Computed values

Q: What does r²SCAN give for Mn on the Zn site (Mn<sub>Zn</sub>) in ZnInGaO<sub>4</sub> (R3m, rhombohedral) (ordered model, charge +3, 2 unpaired electrons)?
A: The Mn-O bond length (3 nearest O atoms) is 1.73 Å, the stretching force constant between manganese and each of its 3 nearest oxygen atoms is 20.2 eV/Å², the Mn–O distance (4th nearest O atom) is 1.78 Å, the Mn–O stretching force constant for the 4th nearest O atom is 12.4 eV/Å², the Mn–O distance (5th nearest O atom) is 2.27 Å and the Mn–O stretching force constant for the 5th nearest O atom is -2.4 eV/Å².